Computed values

Compound & Symmetry & Case & Theory & Remark & Surface energy γ [J/m^2] & observed \\
\hline
orthorhombic PdAu & Pmma & (1 0 0) facet, 7.0 Å film & DFT (r2SCAN) & - & 1.19 & - \\
monoclinic Y2Sc5N7 & C2/m & (1 0 0) facet, 10.2 Å film & DFT-LDA & doubtful: it includes the strain energy of another functional's geometry & 1.66 & - \\
orthorhombic Ir2Ni & Immm & (1 0 0) facet, 12.1 Å film & DFT (PBEsol) & - & 3.14 & - \\
trigonal CdZn3S2Te2 & P3m1 & (11-20) facet, 10.3 Å film & DFT-LDA & doubtful: it includes the strain energy of another functional's geometry & 0.35 & - \\
KHS & R3m & (11-20) surface, 12.3 Å film & hybrid DFT (HSE06) & - & 0.20 & - \\
Ga-III & - & (1 1 0) facet, 10.0 Å film & PBEsol+D3 & doubtful: it includes the strain energy of another functional's geometry & 0.96 & Ga (Cmce): mean surface energy = 0.77 J/m² (293 K) \\
SrCuIn3 & I4mm & (100) surface, 4.5 Å film & hybrid DFT (HSE06) & doubtful: it includes the strain energy of another functional's geometry & 0.76 & - \\
HfPt7 & I4/mmm & (100) surface, 9.9 Å film & DFT (PBEsol) & - & 2.34 & - \\
orthorhombic RhAs & Pnma & (1 0 0) facet, 5.6 Å film & DFT (r2SCAN) & - & 1.61 & - \\
rhombohedral In4AlN2As3 & R3m & (11-20) facet, 3.9 Å film & hybrid DFT (HSE06) & doubtful: it includes the strain energy of another functional's geometry & 0.28 & - \\
rhombohedral Ga3AlAs3Sb & R3m & (11-20) facet, 6.1 Å film & DFT (PBEsol) & - & 0.68 & - \\
MgW4Ir5 & P4/mmm & (110) surface, 3.9 Å film & PET-OMAD-S (machine-learned potential) & - & 3.12 & - \\
orthorhombic MgZnTe2 & Pna2_1 & (0 1 0) facet, 4.4 Å film & PBEsol+U & doubtful: it includes the strain energy of another functional's geometry & 0.28 & - \\
tetragonal HfZrAg2 & P4mm & (1 1 0) facet, 9.7 Å film & hybrid DFT (HSE06) & doubtful: it includes the strain energy of another functional's geometry & 1.67 & - \\
monoclinic GaAlNSb & Cc & (0 1 0) facet, 11.2 Å film & DFT (PBEsol) & - & 0.66 & - \\
trigonal CdSb2 & P-3m1 & (0001) facet, 5.5 Å film & DFT-LDA & doubtful: it includes the strain energy of another functional's geometry & 0.89 & - \\
MoSi2-type Au2Al & I4/mmm & (100) surface, 10.0 Å film & hybrid DFT (HSE06) & doubtful: it includes the strain energy of another functional's geometry & 1.26 & - \\
rhombohedral Ni3Si4 & R-3m & (11-20) facet, 5.4 Å film & SevenNet-l3i5 (machine-learned potential) & - & 1.46 & - \\
Pb2CdS3 & Immm & (100) surface, 4.0 Å film & PET-MAD-S 1.6 (machine-learned potential) & - & 0.25 & - \\
orthorhombic Mo3CoNi2Si3 & Imm2 & (0 1 0) facet, 6.1 Å film & MS-B86bl & doubtful: it includes the strain energy of another functional's geometry & 1.96 & - \\
tetragonal Zr4TiIn3 & I4/mmm & (1 0 0) facet, 10.8 Å film & r2SCAN+SOC & doubtful: it includes the strain energy of another functional's geometry & 1.47 & - \\
Sc3RhIn3Sn2 & P-62m & (10-10) surface, 12.7 Å film & DFT (r2SCAN) & - & 0.81 & - \\
orthorhombic CsHg2InSe4 & I222 & (0 1 0) facet, 12.6 Å film & r2SCAN+D3(BJ)-ATM+SOC & doubtful: it includes the strain energy of another functional's geometry & 0.19 & - \\
La2PdGa & P4/mmm & (110) surface, 12.9 Å film & DFT-LDA & doubtful: it includes the strain energy of another functional's geometry & 0.97 & - \\